Computed values

At the PBEsol ΔSCF on r2SCAN+rVV10 geometries level, a Mg atom (in C5H5Mg; bonded to 5 C, and to 2 O of the surface) of the adsorbed product of the step O-H* + MgCp2 → O-Mg(C5H5)* + CpH on hydroxylated bixbyite In2O3(111), with 3.4 bridging OH per nm² (coverage 0.56 per nm²) (remark: its lab check passed, but had no case like this; its calibration, in a metal, may not carry over; the product may have lower forms) shows a Mg 2p3/2 binding energy (referenced to the vacuum level of the adsorbate-free surface, calibrated to one measured line) of 54.46 eV.